Calculated properties

According to r2SCAN+rVV10 on rescaled rev-vdW-DF2 geometries, Mg-doped stepped Ir(211) (one dopant atom on the Ir site 0.7 Å below the surface) (remark: the same calculation in rev-vdW-DF2 missed its lab check on pure metals) has an energy to replace one iridium atom with magnesium using the elemental solids as reservoirs of -1.74 eV and a segregation energy relative to the equivalent site 4.6 Å below the surface (negative if this site is favored) of -1.12 eV. According to optB88-vdW//rev-vdW-DF2, the CH2NC* + O* → CHNC* + OH* step on the (0001) surface of Co (remark: not checked against measurements) has an energy change of the surface reaction, each species adsorbed on its own of 0.40 eV. According to r2SCAN+rVV10, a freestanding (001)-oriented brookite (Pbca) TiO2 film 6 cation layers thick (indexed on a 9.2 × 5.4 × 5.1 Å cell, at -2% biaxial strain, bare) (remark: not checked against measurements; the k-mesh can miss a band edge) has a χ (bulk CBM, two-surface average) of 4.84 eV. At the binary-encounter-Bethe (BEB) theory on Hartree-Fock orbitals with an ωB97M-V threshold level, gaseous AlCl(NMe3) (name: chloro(trimethylamine)aluminium) (remark: not checked against measurements) shows an electron-impact total ionization cross section (TICS) at 50 eV of 16.4 Å², an electron-impact total ionization cross section (TICS) at 70 eV of 16.9 Å², an electron-impact total ionization cross section (TICS) at 100 eV of 16.1 Å², an electron-impact total ionization cross section (TICS) at 200 eV of 12.4 Å², an electron-impact total ionization cross section (TICS) at 500 eV of 7.15 Å² and an electron-impact total ionization cross section (TICS) at 1000 eV of 4.30 Å². According to ωB97M-V//ωB97X-D3(BJ), gaseous RhBr(CO) (name: bromo(carbonyl)rhodium) (remark: not checked against measurements) has a vertical ionization potential of 9.16 eV, an adiabatic ionisation potential (AIP) of 8.93 eV, an electron affinity at the fixed neutral geometry of 2.64 eV, an adiabatic electron affinity of 2.79 eV and a vertical detachment energy (VDE) of the anion of 2.99 eV. According to transition-state theory on HSE06-D3(BJ)//r2SCAN+rVV10, bis(cyclopentadienyl)dihydridomolybdenum adsorbed on amorphous Al2O3 with 7.2 OH/nm² (1.11 nm² cell) (remark: not checked against measurements; one patch of a glass that a learned potential made; the slab has a lower form) has an activation energy of non-dissociative desorption at 250 °C (Arrhenius) of 1.11 eV, a log10 of the molecular desorption rate constant in s⁻¹ at 150 °C of 4.1, a log10 of the molecular desorption rate constant in s⁻¹ at 250 °C of 6.6, a log10 of the molecular desorption rate constant in s⁻¹ at 350 °C of 8.3 and a log10 of the molecular desorption rate constant in s⁻¹ at 450 °C of 9.6. At the r2SCAN level, an O atom (bonded to 3 In and 1 Ga; 2.91 Å from the defect) at interstitial H (charge -1; as a hydroxyl; nearest metals Zn at 2.4 Å, Ga at 2.9 Å, In at 2.9 Å, In at 2.9 Å and In at 3.0 Å) in non-crystalline In–Ga–Zn oxide with [In]:[Ga]:[Zn] = 2:1:1 (remark: not checked against measurements; a learned potential made the glass; it may ionize in a larger cell; metals trap two of the electrons, and in HSE06 such forms are almost never as stable as charge +1; without the cell's charged background, about 0.2 eV higher per unit of positive charge; with the core hole its sign may differ) shows a ΔEB(O 1s, initial state) with respect to the pristine-film O average of -0.22 eV and an O 1s binding energy shift in the initial-state approximation, relative to the same atom without the defect of -0.18 eV. At the HSE06-D3//r2SCAN+rVV10 level, adsorption structure of PH3 on bare, non-hydroxylated α-MoO3(010) (coverage 0.77 per nm², intact) (remark: not checked against measurements; its spin isn't that in which it was relaxed) shows an adsorption energy (negative if bound) of -1.07 eV. According to r2SCAN+rVV10, the reaction N-H* + Hf(OMe)4 → N-Hf(OMe)3* + MeOH (first ligand exchange) on β-Si3N4(0001) surface with 6.0 NH2/nm² and 6.0 NH/nm² (1.50 nm² cell) (remark: this method missed its lab check on barriers) has an activation barrier relative to the adsorbed state of 0.78 eV, a transition-state energy relative to the separated reactants of -0.46 eV, an Eb,rev referenced to the adsorbed products of 0.28 eV and an energetic span δE, max(Ej − Ei) with state j after state i, desorption included of 1.37 eV. At the r2SCAN level, an interstitial chlorine atom in ruthenium metal (Ru) (P63/mmc, #194) (another low site, Cl next to 4 Ru, 1.50 Å from the nearest ideal Ru site) shows a Bader charge on Cl of -0.49 e and a Bader atomic volume of chlorine of 11.1 Å³. According to HSE06 on r2SCAN geometries, an O vacancy (charge +1; the missing O was bonded to 1 In and 3 Zn; nearest metals Zn at 2.0 Å, In at 2.1 Å, Zn at 2.2 Å, Zn at 2.5 Å and Zn at 3.4 Å) in amorphous-phase InGaZnO4 (remark: not checked against measurements; a learned potential made the glass; it may ionize in a larger cell; this form is never the stable one in HSE06) has an rms width of the whole ESR spectrum from In, Ga and H hyperfine coupling of 314.8 mT, a root-mean-square width of the entire electron spin resonance spectrum arising from indium, gallium and hydrogen hyperfine interactions (neglecting the nucleus that broadens it most) of 21.4 mT and an unpaired-spin participation ratio relative to the cell size (about 170 atoms) of 0.049. At the r2SCAN level, Hf0.5Zr0.5O2 (polar orthorhombic Pca2₁) doped with Gd on 18.8% of the cation sublattice and charge-balanced by vacancies on 4.69% of O sites (stress-free, one quasi-random Hf13Zr13Gd6O61 cell, single domain, axis 1 the long one and 3 along the polarization as counted from fluorite) (remark: not checked against measurements; the polar phase is strongly distorted; a more distorted form of the stress-free polar phase is lower) shows a d33 of -1.0 pm/V, a d31 of 1.3 pm/V, a d32 of -1.5 pm/V, a d15 of 0.7 pm/V, a d24 of 10.3 pm/V and a piezoelectric strain coefficient d33,f of a laterally clamped film, along c of -1.16 pm/V.